DFT results

Crystal & Space group & System & Functional & Remark & Result \\
\hline
interstitial C near the interface of SiO2 on 4H-SiC(1-100) & - & 0.6 Å into the amorphous SiO2 from interface 2, bonded to 1 O + 1 Si at charge +2, bonded to 3 Si at charge -2, Fermi level at the VBM of 4H-SiC, against graphite & HSE & one site in one model; includes a wider rearrangement of the stack; not checked against measurements & defect formation energy in charge state -1 7.25 eV \\
monoclinic ZrO$_{2}$ & - & chlorine atom occupying an oxygen lattice site complexed with a niobium atom occupying a zirconium lattice site, in its lowest form at each charge & HSE & not checked against measurements & defect relaxation volume for q = 0 3.4 Å^3 \\
reconstructed amorphous SiO$_{2}$ with OH, plus 0.7 HCl per nm² & - & recoil ejection of HCl from the surface, kick along the outward normal to the group HCl as a whole, which has no covalent bonds to the surface and whose Cl lies 0.22 Å below the highest atom, 1.45 nm² cell at 0 K & r2SCAN molecular dynamics & not checked against measurements; a learned potential made the glass & critical recoil energy 0.490 eV; ratio of threshold recoil energy to frozen-atom removal energy 1.01 \\
C in place of Si at the coincidence-lattice heterointerface of C54 TiSi$_{2}$(001) and Ti-terminated TiN(111) & - & one solute atom per 1.38 nm², matched at 7:19 surface cells, rotated by 4.2°, TiN strained by -3.1% and -3.6%, with a the shortest axis and c the longest & GGA-PBEsol & the same calculation in r2SCAN missed its lab check; an idealized interface, with no sites tried inside the TiN; the host has moments that may be an artifact; the interface was relaxed in a higher electronic state; the fracture surfaces are metastable; the conductor would break within itself first & Rice-Wang change in cleavage work per impurity atom (negative when embrittling), impurity left on the TiSi$_{2}$ side of the cleaved interface -0.96 eV \\
Al$_{2}$MgO$_{4}$ spinel & - & niobium atom occupying a magnesium lattice site & DD-RSH-CAM & - & zero-phonon line for hole capture in charge state +1 4.97 eV; lattice relaxation energy for hole capture by the +1 charge state 1.40 eV; avg. phonon energy (h⁺ capture at q = +1) 91 meV; lower limit of the Huang-Rhys parameter for hole capture at q = +1 15.4; classical energy barrier for hole capture by multiphonon emission at charge +1 2.27 eV; PL peak position for radiative hole capture by the +1 charge state 3.57 eV \\
reaction SiH$_{2}$Cl$_{2}$* → SiH$_{2}$Cl* + Cl* on Si-terminated TaSi$_{2}$(10$\bar{1}$2) precovered with 7.9 CH$_{3}$ per nm² & - & 1.53 nm² cell & rev-vdW-DF2 & this method missed its lab check on clean surfaces' barriers; the surface itself rearranges; an adsorbed state may be short-lived; it may split as it lands; the layer has a lower arrangement that the search missed; the layer rearranges into a higher form than its reference, and a lower one may exist; the barrier may be far too high, as the top wasn't joined to the reactant; no saddle, as the path falls straight to the products; further bonds break past the saddle & maximum energy along the proposed reaction path, relative to the adsorbed reactant 2.18 eV \\
ruthenocene on a pristine RuAl(110) surface & - & coverage 1.00 per nm², intact & rev-vdW-DF2 & partly dissociated, with a bond stretched by over 18%; at best metastable, as a reacted form is lower in r2SCAN+rVV10 & min d(Ru–Ru) (adsorbate–substrate) 2.45 Å \\
anatase TiO$_{2}$ & - & vanadium atom occupying a titanium lattice site, charge +2, spin 1/2, about C1 symmetry, nucleus: O with 2 Ti at 2.07 to 2.23 Å and 1 V at 2.09 Å, with the most spin & r2SCAN on HSE06 geometries & a lower, rearranged state exists & ¹⁷O NQCC -12.9 MHz; net spin within the atom's Voronoi cell 0.830 electrons \\
elementary step AlH(CH$_{3}$)$_{2}$* → AlH(CH$_{3}$)* + CH$_{3}$* on CoAl(110) (Al/Co termination) precovered with 6.6 Cl per nm² & - & 0.91 nm² cell & RPBE//rev-vdW-DF2 & a bond is so stretched that an adsorbate may be little more than its pieces; an adsorbed state may be short-lived; the barrier may be too high, as the path starts above the reactants' lowest state; further bonds break past the saddle & reverse activation energy relative to the separately adsorbed products 0.72 eV \\
Si(111) with each topmost Si atom capped by a single OH group & - & band of the Si-O stretch of OH bonded to Si (mixed with the bend of OH bonded to Si; motion of the slab's own bonds; 5 modes per cell) at the reacting site after the step O-H* + HfCl4 → O-HfCl3* + HCl, 1.2 nm² cell & GGA-PBEsol & not checked against measurements; an idealized termination; the product may have lower forms; rough, from few k-points & infrared intensity per cell, sum of the two in-plane polarizations 190 km/mol \\
amorphous In-Zn oxide (In:Zn = 2:1) & - & Zn atom (bonded to 4 O; 3.84 Å from the defect) at interstitial H (charge +1; as a hydroxyl; nearest metals Zn at 2.4 Å, In at 2.5 Å, Zn at 2.5 Å, In at 2.9 Å and Zn at 3.1 Å) & LAK on r2SCAN geometries & such values missed their lab check; a learned potential made the glass & ⁶⁷Zn quadrupole coupling constant (C_Q) 35.8 MHz \\
alpha-Al$_{2}$O$_{3}$ & No. 167 & molybdenum at an interstitial site, charge +2, spin 1, about S6 symmetry, nucleus: Al with 6 O at 1.81 to 2.03 Å, 2.88 Å from the atom with the most spin, mean of 6 alike & HSE & the isotropic part lacks core polarization & principal ²⁷Al hyperfine coupling of smallest magnitude 2.66 MHz; principal ²⁷Al hyperfine coupling of second-largest magnitude 2.79 MHz; largest-magnitude principal value of the ²⁷Al hyperfine tensor 4.88 MHz \\
bond scission CH$_{3}$CH$_{2}$I(a) → C$_{2}$H$_{5}$(a) + I(a) on Ru(0001) with an ethylbenzene adlayer of 1.3 molecules/nm² & - & 1.59 nm² cell, PhEt: ethylbenzene & optB88-vdW//rev-vdW-DF2 & not checked against measurements & reaction energy at infinite separation of the adsorbed species -1.36 eV \\
amorphous Al2O3 on amorphous InGaZnO4 & - & O atom (bonded to 3 Al at 1.77 to 1.95 Å; 2.9 Å from the defect's centre; 2.7 Å into the amorphous Al2O3 from the interface) at an O vacancy with added S (charge 0; 5.3 Å into the amorphous Al2O3 from the interface) in a stack & r2SCAN ΔSCF on HSE06 geometries & atoms' shifts narrowly missed their lab check; one small model of the interface & ΔBE(O 1s) vs. the interior mean of defect-free amorphous Al$_{2}$O$_{3}$ -0.38 eV \\
initially bare hexagonal La2O3(0001), after adsorbing 11.6 HF per nm² & - & 1.20 nm² cell & r2SCAN+rVV10 & a rebuilt layer, which a real surface needn't reach; from a provisional projection & avg. F-La ICOHP (added F bonded to 4 La, ≥1 of them over 0.6 Å above it) -2.28 eV; bond order (ICOBI) averaged over the bonds from added F to its La neighbours (4 bonded, one or more over 0.6 Å higher than the F) 0.24 \\
amorphous In-Ga-O with In:Ga = 1:5 & - & O atom (bonded to 4 Ga; 3.86 Å from the defect) at interstitial H (charge -1; as H on metal; nearest metals Ga at 1.5 Å, Ga at 2.7 Å, Ga at 2.8 Å, Ga at 2.9 Å and Ga at 3.1 Å) & r²SCAN & not checked against measurements; a learned potential made the glass; usually not the lowest form at this charge; without the cell's charged background, about 0.2 eV higher per unit of positive charge; with the core hole its sign may differ & initial-state contribution to the O 1s binding energy shift from the average over O atoms in the defect-free film 0.07 eV; initial-state chemical shift of the O 1s XPS binding energy from the same atom's defect-free value -0.08 eV \\
beta-Ga$_{2}$O$_{3}$ & - & indium atom occupying a gallium lattice site complexed with a magnesium atom occupying a gallium lattice site, charge 0, spin 1/2, on the Ga site with 6 O at a mean 2.00 Å and the Ga site with 6 O at a mean 2.00 Å, about C1 symmetry, nucleus: Mg with 6 O at 1.97 to 2.16 Å, part of the defect, 2.13 Å from the atom with the most spin & PBEsol on HSE06 geometries & the isotropic part lacks core polarization & isotropic hyperfine constant a(²⁵Mg) 1.88 MHz; b(²⁵Mg) = (A∥ − a)/2 -0.13 MHz \\
amorphous InGaZnO$_{4}$ quenched at 3 K/ps & - & Zn atom (bonded to 3 O; to 4 O without the defect; 2.19 Å from the defect) at an O vacancy (charge +2; the missing O was bonded to 1 Ga and 2 Zn; nearest metals Zn at 2.2 Å, Ga at 2.7 Å, Zn at 2.8 Å, Zn at 3.0 Å and Ga at 3.5 Å) & LAK on r2SCAN geometries & such values missed their lab check; a learned potential made the glass; includes a lasting rearrangement of the glass & ⁶⁷Zn quadrupole coupling constant (C_Q) 49.3 MHz \\
(110) surface of CoF$_{2}$ & - & reaction CoCl* + F* + HCl(g) → CoCl2* + HF(g) at a top Co atom (originally bonded to 5 F), 1.25 nm² cell & RPBE//r2SCAN+rVV10 & not checked against measurements; a structure isn't fully relaxed; its electronic state is in doubt & ligand uptake energy (negative = exothermic) -0.03 eV \\
cubic Y2O3 & Ia-3 & Si on Y's site, on the Y site with 6 O neighbours at a mean 2.28 Å, net spin 1 μB at charge +2 and 0 μB at charge +1 & HSE & the carrier changes its orbital on the way; the host also self-traps holes; from an extrapolated curve; such barriers missed their lab check, and real ones can be far lower & classical hole capture barrier at charge +1 from the configuration coordinate diagram 0.05 eV \\
O vacancy in the near-interface region of SiO$_{2}$ on strained Si$_{0.5}$Ge$_{0.5}$(001) (matched to Si) & - & 5.7 Å into the amorphous SiO2 from interface 1, total charge 0, reaction: Si-Si + H2 → Si-H + H-Si & HISS & one path at one site in one model; the reactants have a lower arrangement; not checked against measurements & E$_{IS}$ relative to neutral site + H$_{2}$(g) 0.57 eV \\
TaN & P-6m2 & Ga migration by the vacancy mechanism, on N's site, paired with a vacancy of N & PBEsol on r2SCAN geometries & not checked against measurements; may not be converged with the cell's size & vacancy–solute binding energy, positive for attraction 0.77 eV \\
Nd-substituted wurtzite GaN (33.3% cation-site substitution) & - & stress-free, one quasi-random Ga32Nd16N48 cell, single domain & r2SCAN+rVV10 & - & frozen-ion piezoelectric stress coefficient e33 -0.96 C/m2; ion-relaxation contribution to e33 2.19 C/m2; clamped-ion elastic constant C33 323 GPa \\
gas-phase silylation Rh(Me-amd)(CO)2 + Si2H6 → Rh(SiH3)(CO)2 + SiH3N(C(CH3)(NCH3))(CH3) & - & Me-amd: N,N'-dimethylacetamidinate & ωB97X-D3(BJ) & - & entropy change at 298 K and 1 bar from the separated reactants to the singlet activated complex of step 2 of 2 -187.9 J/(mol K); zero-point energy contribution to the transition-state enthalpy relative to the separated reactants (singlet pathway, step 2 of 2) 8.9 kJ mol⁻¹ \\